{"compound": "tetragonal CoSn2 intermetallic", "space_group": "I4/mcm", "system": "(112) slab", "method": "r2SCAN", "γ_surf [J/m²]": 0.71}